First-principles data

Crystal & Space group & Case & Functional & Remark & Isotropic ⁷⁵As hyperfine coupling a [MHz] & Axial ⁷⁵As hyperfine coupling b (A∥ = a + 2b) [MHz] \\
\hline
zinc-blende GaAs & F$\bar{4}$3m, No. 216 & defect pair of the H interstitial and As-site S, charge +1, spin 1/2, about C3v symmetry, nucleus: As with 4 Ga at 2.44 to 2.45 Å, 8.52 Å from the atom with the most spin, mean of 3 alike & PBEsol on HSE06 geometries & this charge is never the stable one; the isotropic part lacks core polarization; in a test radical the isotropic part was over 25% off the all-electron value & 26.9 & 5.34 \\